Calculated properties

When Cr3Si on Si(110), with segregated Ga is calculated with r2SCAN with HSE06 band edges (remark: this method failed its lab check), the barrier height ΦBn is 0.44 eV and the barrier height ΦBp is 0.68 eV.
When AgMg(110) on NiSi2(110) (fluorite structure) is calculated with r2SCAN+rVV10, the work of interfacial separation per unit area is 1.95 J/m², the Wad (capped at 2γ_metal) is 1.95 J/m², the equilibrium contact angle is 37 ° and the interlayer distance at the interface is 2.23 angstrom.
When Sb2Te3 (0001) covered by CrSb (0001) is calculated with r2SCAN+rVV10 (remark: this method failed a lab check: work of separation), the interface separation energy is 1.45 J/m².
When a largely disordered Hf3Rh/a-Al2O3 stack, with 4.5 O/nm² at the interface is calculated with r2SCAN with HSE06 band edges (remark: a learned potential made the glass; doubtful), the barrier height ΦBp is 4.952 eV.
We ran r2SCAN+rVV10 on In2O3 (100) covered by Nb5Si3 (100) and found that its minimum interfacial distance is 1.99 angstrom.
When IrP3 (100) covered by Mg2NF (001) is calculated with r2SCAN+rVV10, the interface separation energy is 1.53 J/m², the minimum interfacial distance is 1.71 angstrom and the dipole potential step across the interface is -2.72 eV.
When amorphous SiO2/largely crystalline HfO2 with an oxide layer of Pa, at 3.6×10¹⁴ cations/cm² is calculated with r2SCAN with HSE06's opening (remark: a learned potential made the glass; this method failed its lab check), the calculated electronic band gap of the slab model is 4.112 eV.
When an AgMn/a-HfO2 stack is calculated with r2SCAN (remark: a learned potential made the glass; this method failed a lab check: effective work function on HfO₂), the effective work function is 3.948 eV.
We ran HSE06 + spin-orbit coupling on Al0.3125Ga0.6875N/In0.125Al0.625Ga0.25N on GaN(0001) (remark: this method failed a lab check: barrier for holes) and found that its valence band offset ΔEv (positive if lower in In0.125Al0.625Ga0.25N) is 0.038 eV.
When Rh (111)/SrO-terminated SrTiO3 (001) is calculated with r2SCAN+rVV10, the interlayer distance at the interface is 2.45 angstrom.
We ran HSE06 + spin-orbit coupling on Zn0.4375Mg0.5625S0.0625Se0.9375/GaAs on GaAs(110) (remark: this method failed a lab check: barrier for electrons) and found that its conduction band offset ΔEc (positive if lower in Zn0.4375Mg0.5625S0.0625Se0.9375) is -0.227 eV.
We ran r2SCAN with hybrid band edges on amorphous Hf0.8Ta0.2O1.28N0.55 on 4H-SiC (remark: a learned potential made the glass) and found that its valence band offset (barrier for holes) is 1.07 eV.